DFT results

V_O in a-Ga-Zn-O (Ga:Zn = 1:5), independent structural model 2 with 150 atoms; HISS + transition-state theory with r²SCAN prefactors (remark: a learned potential made the glass; not checked against measurements); activation energy of the defect's diffusivity (charge +2, 100 to 400 °C) 1.85 eV; log10 of the diffusivity's Arrhenius prefactor in cm²/s (charge +2, 100 to 400 °C) -1.0
clean amorphous InGaZnO4 surface, C atom (bonded to 3 H and Si; one of 2 alike) of intact adsorbed SiMe2(NMe2)2, coverage 0.86 × 10¹⁴ cm⁻²; HSE06 ΔSCF on r²SCAN+rVV10 geometries (remark: not checked against measurements; one small patch, and a learned potential made the glass); core-level C 1s binding-energy shift (relative to C bonded to 3 H and Si in gaseous SiMe2(NMe2)2) 1.24 eV
CH3CHCHC(ads) on CoSi2(111) with Si termination; rev-vdW-DF2 (remark: this method missed its lab check); formation energy (against CH4(g) and H2(g)) 4.15 eV
alpha-Al2O3 (R-3c), Cu on Al's site, charge 0, spin 1, about C3 symmetry, nucleus: Al with 6 O at 1.84 to 1.98 Å, 3.24 Å from the atom with the most spin, mean of 3 alike; DFT-HSE06; quadrupole coupling eQVzz/h of ²⁷Al 2.14 MHz; field-gradient asymmetry η 0.49; net spin on the atom (in its Voronoi cell) 0.001 electrons; net d spin on the atom (in its PAW sphere) 0.001 electrons
polar orthorhombic (Pca21) HfO2, (101)-oriented film under -1% epitaxial (biaxial) strain, coherent polarization switching through the tetragonal phase; DFT-PBEsol (remark: not checked against measurements); switching barrier 84.2 meV per formula unit; spontaneous polarization (half the charge switched along c) 56.4 μC/cm²
zinc-blende BAs, Al_i; r²SCAN with HSE06 band edges (remark: a lower state may be missing; such peaks were too low in GaN); emission peak if radiative (hole capture at charge +1) 0.90 eV
hexagonal Co (#194), unsupported nanowire of diameter 0.58 nm with its axis along [0001], made, longitudinal transport at 300 K, 10 atoms per period; RPBE on rescaled PBEsol geometries (remark: not checked against measurements; a lower magnetic state may have been missed); ballistic conductance (Fermi level shifted by -0.2 eV) 4.82 G₀; ballistic conductance (Fermi level shifted by -0.1 eV) 5.12 G₀; ballistic conductance (Fermi level shifted by +0.1 eV) 5.30 G₀; ballistic conductance (Fermi level shifted by +0.2 eV) 6.12 G₀
bare Ru(0001), reaction WCl5 → WCl3* + Cl* + Cl* (in which further bonds part too), 1.01 nm² cell; r²SCAN+rVV10 (remark: not checked against measurements; other bonds change too); reaction energy (from the separated reactants to the adsorbed products) -6.03 eV
heavily niobium-doped ZnO (P63mc, 6.25% of the zinc replaced, 2.6×10²¹ dopant atoms/cm³), neutral dopants in a periodic supercell, undoped r2SCAN lattice parameters, without SOC; DFT-r2SCAN (remark: not checked against measurements); mean energy of the lowest majority-spin Nb d level in the conduction band (above the valence band edge) 2.54 eV; bottom of the lowest majority-spin Nb d level in the conduction band (above the valence band edge) 2.42 eV; top of the lowest majority-spin Nb d level in the conduction band (above the valence band edge) 2.65 eV; filling of the lowest majority-spin Nb d level in the conduction band 100 %; share on Nb of the lowest majority-spin Nb d level in the conduction band 77 %
the gas-phase ion-pair formation e⁻ + SbCl3(NH3) → SbCl2(NH3)⁺ + Cl⁻ + e⁻; CCSD(T)//ωB97X-D3(BJ) (remark: not checked against measurements); thermochemical threshold energy at 0 K 6.40 eV
the gas-phase dissociation Hf(MeCp)⁻ → Hf + MeCp⁻; ωB97M-V//ωB97X-D3(BJ) (remark: not checked against measurements; a ground state's spin is unsure; an atom's spin-orbit lowering may be too small; more diffuse functions might bind the anion more); dissociation energy at 0 K 2.75 eV
interstitial H in amorphous In-Zn-O with an In/Zn atomic ratio of 5/1; DD-PBE0 + transition-state theory with r²SCAN prefactors (remark: a learned potential made the glass; the activation energy is too high, to judge by measurements); standard deviation over samples of the activation energy of the defect's diffusivity (charge +1, 100 to 400 °C) 0.13 eV
gas-phase reaction SiCl3OCH(CH2N(CH3)2)(CH3) → CH3N(CH2)CH3 + SiCl3OCHCH3; a collision-limit estimate on ωB97M-V//PBE0-D3(BJ) with Lindemann falloff (remark: not checked against measurements); log10 of an upper bound on the rate constant in s⁻¹ (300 °C, in 100 Pa of N2) -9.2
tetragonal Ta2CrB2 (#127), geometry optimized at the r²SCAN level; LAK; ballistic conductance per area (across the (001) plane) 0.279 ×10¹⁵ S/m²; ballistic conductance per area (across the (100) plane) 0.228 ×10¹⁵ S/m²; ballistic conductance per area (across the (110) plane) 0.231 ×10¹⁵ S/m²; ballistic conductance per area (across the (101) plane) 0.278 ×10¹⁵ S/m²; ballistic conductance per area (across the (111) plane) 0.275 ×10¹⁵ S/m²
wurtzite-structure BeO with 50% of its cation sites occupied by Zn, unstressed, disorder represented by a single Be24Zn24O48 quasirandom cell; DFT-HSE06 (remark: not checked against measurements); longitudinal sound speed along c at open circuit 7.94 km/s
amorphous oxide of Ga and Zn in the atomic ratio 1:1, O atom (bonded to 2 Ga and 1 Zn at 1.83 to 1.98 Å) (the lower in coupling of 2 such), pristine, quenched model 1; DFT-r2SCAN (remark: such values missed their lab check; a learned potential made the glass); quadrupole coupling C_Q of ¹⁷O 4.57 MHz; field-gradient asymmetry η 0.10
Ruddlesden–Popper (RP) compound Sr4Ti3O10, (001) film at -1% biaxial strain, space group Cmce, the ideal Ruddlesden-Popper cell's axes a ≤ b; DFT (LDA) (remark: the same calculation in PBEsol on the r2SCAN+rVV10 structure missed its lab check); optical permittivity along a 5.79; optical permittivity along b 5.79; optical permittivity along c 5.50
gas-phase reaction WOBr4 → WBr4 + O; ωB97M(2)//PBE0-D3(BJ) (remark: not checked against measurements); reaction enthalpy at 298 K 588.9 kJ/mol
the aqueous cleavage of the Si-Ge bond of SiH2(GeH3)-GeH3 (a cluster model of SiGe) by NH2O⁻, 3 further explicit waters, etchant at 1 mol/L, associative path; LC-ωPBE-D3(BJ)/SMD//B3LYP-D4 (remark: this method missed its lab check; no saddle was found, so a constrained structure stands in for it); Gibbs energy of the first transition state relative to the separated reactants (Si-O forms, 25 °C) 30.7 kJ/mol
α-quartz SiO2, N_O, spin-polarized, total moment 1 μB at charge state 0 and 0 μB at charge state -1; DFT-HSE06 (remark: such values missed their lab check); emission width at 0 K (electron capture at charge 0) 0.73 eV; emission width at 0 K (hole capture at charge -1) 0.72 eV
amorphous oxide of In and Ga in the atomic ratio 1:2, O atom (bonded to 1 In and 2 Ga; 2.56 Å from the defect) at an O vacancy (charge +2; the missing O was bonded to 1 In and 2 Ga; nearest metals Ga at 1.8 Å, Ga at 2.2 Å, In at 2.7 Å, Ga at 3.5 Å and Ga at 3.5 Å); DFT-r2SCAN (remark: such values missed their lab check; a learned potential made the glass; includes a lasting rearrangement of the glass); quadrupole coupling C_Q of ¹⁷O 6.13 MHz; field-gradient asymmetry η 0.15
cation–anion codoped Pca2₁ ZrO2 (Nb on 3.12% of cation sites, N on 1.56% of anion sites), unstressed, disorder represented by a single Zr31NbO63N quasirandom cell; r²SCAN+rVV10; effective coordination number of Nb 6.2; mean bond length of Nb 2.053 Å; effective coordination number of Zr 6.7; mean bond length of Zr 2.147 Å; effective coordination number of O 3.4; mean bond length of O 2.143 Å
CF3COOH on Si(100)-(2×1) where every dimer carries one OH on one atom and one H on the other, the OH always on the same side of the row, not dissociated, surface concentration 0.85E14 cm-2; r²SCAN+rVV10 (remark: at best metastable, as a reacted form is lower in r2SCAN+rVV10); shortest hydrogen bond (O-H···O, from the adsorbate's H to the acceptor) 1.56 Å; largest change in O-H bond length on adsorption 0.049 Å; largest change in C-O bond length on adsorption -0.038 Å; largest change in C-F bond length on adsorption -0.009 Å
gaseous GaFI2, name: fluorodiiodogallium; CCSD(T)//ωB97X-D3(BJ); vertical ionization energy 10.03 eV